interstitial O near the interface of amorphous ZrO2 on amorphous Al2O3, 5.3 Å into the amorphous ZrO2 from interface 1, bonded to 1 O + 2 Zr at charge +2, bonded to 3 Zr at charge -2 / HSE06 hybrid DFT (remark: one site in one model; not converged with the cell's size; its depth differs with its charge; this method missed its lab check; includes rebonding) / mass-weighted structural difference between the equilibrium geometries in charge states 0 and -2: 25.9 amu^½ Å
the reaction H2O* → OH* + H* on Rh(111) precovered with 11.9 F per nm², 1.01 nm² cell / harmonic transition-state theory on RPBE//rev-vdW-DF2 / log10 k_fwd (s⁻¹) at 200 °C: -12.1 / log10 k_fwd (s⁻¹) at 300 °C: -7.6 / log10 k_fwd (s⁻¹) at 400 °C: -4.5 / log10(k_rev/s⁻¹) at 300 °C, per site at unit coverages: 10.1 / log10 of the reactive uptake coefficient at 300 °C, excluding site blocking by the layer: -18.2
Pt_3/TiC(100) (clean surface), lowest-energy structure found, unreacted with the surface / r2SCAN+rVV10 (remark: this method missed its lab check) / energy gain per atom on clustering of isolated adatoms (positive if clustering is favourable): 0.47 eV / adatom detachment energy (one atom, final state an isolated adatom): 0.84 eV / excess energy per atom relative to the bulk metal: 0.79 eV / binding energy per atom relative to free atoms (positive = bound): 5.32 eV
Bi_4/TaC(100) (clean surface), unreacted on the surface / GGA-PBEsol (remark: the same calculation in r2SCAN+rVV10 missed its lab check) / energy change on going from the flat-lying to the heaped or upright form: 0.91 eV